DFT results

With GGA-PBEsol, we obtain for the Zn_Co defect (site 9 of 11) in Pd3Co11 (space group P3m1, no. 156) (Zn doping level: 3.03%) a density of states within about 0.4 eV of the Fermi level of 0.912 states/eV per atom, a spin polarisation near the Fermi level of -57.01 %, a net spin moment of the cell of 55.45 μB and a largest spin moment on one atom of 1.799 μB.
With HSE06, we obtain for the As_Se defect in CuGePSe (space group R3m, no. 160) (1 out of 13) a density of states within about 0.4 eV of the Fermi level of 0.121 states/eV per atom.
Calculations on NbHf2TiO8 (space group P1, no. 1) with GGA-PBEsol yield a density of states within about 0.4 eV of the Fermi level of 0.455 states/eV per atom, a spin polarisation near the Fermi level of 41.28 % and a largest spin moment on one atom of 0.352 μB.
With HSE06, we obtain for the V_Cs^{0} defect in TcCs2Cl4I2 (space group I4/mmm, no. 139) (supercell size: 36 atoms) a density of states within about 0.4 eV of the Fermi level of 0.423 states/eV per atom.
Calculations on the Co_Ni defect in Al5Ni2Nb (space group C2/m, no. 12) (1 out of 8) with BEEF-vdW yield a density of states within about 0.4 eV of the Fermi level of 0.336 states/eV per atom.
Calculations on Sn3Pt2MgSr2 (space group Cm, no. 8) with HSE06 yield a density of states within about 0.4 eV of the Fermi level of 0.322 states/eV per atom.
With GGA-PBEsol, we obtain for Zn2V3O8 (space group C2/m) a density of states within about 0.4 eV of the Fermi level of 0.468 states/eV per atom, a spin polarisation near the Fermi level of 48.11 % and a largest spin moment on one atom of 0.734 μB.
With HISS, we obtain for Pb7SnRu (space group P-6, no. 174) a density of states within about 0.4 eV of the Fermi level of 0.381 states/eV per atom.
With HSE06, we obtain for Ge substituting for Sb in Nb2CSb (space group R-3m) (1 in 13) a density of states within about 0.4 eV of the Fermi level of 0.519 states/eV per atom.
With r2SCAN+D3(BJ)-ATM, we obtain for Rh9TaPu2 (space group P-3m1, no. 164) a density of states within about 0.4 eV of the Fermi level of 1.872 states/eV per atom.
With HSE06+D3(BJ), we obtain for ReTa2S5Se (space group Cm, no. 8) a density of states within about 0.4 eV of the Fermi level of 0.319 states/eV per atom.
Calculations on the Sn_Pd^{0} defect (site 1 of 3) in SnPd5 (space group Cmmm, no. 65) (supercell size: 36 atoms) with MS-PBEl yield a density of states within about 0.4 eV of the Fermi level of 0.638 states/eV per atom.
Calculations on a neutral Co vacancy (site 2 of 2) in Sc5Co2Au (space group Fmmm) (32-atom cell) with HISS yield a density of states within about 0.4 eV of the Fermi level of 0.617 states/eV per atom.
With HSE06, we obtain for the Mg_i^{0} defect in AuIr2La3Mg3 (space group P31m, no. 157) (supercell size: 27 atoms) a density of states within about 0.4 eV of the Fermi level of 0.519 states/eV per atom.
Calculations on Sn3Sc3Si2 (space group P-62m, no. 189) with GGA-PBEsol yield a density of states within about 0.4 eV of the Fermi level of 0.585 states/eV per atom.
Calculations on Ni2AuCuN (space group P4/mmm) with GGA-PBEsol yield a density of states within about 0.4 eV of the Fermi level of 0.583 states/eV per atom.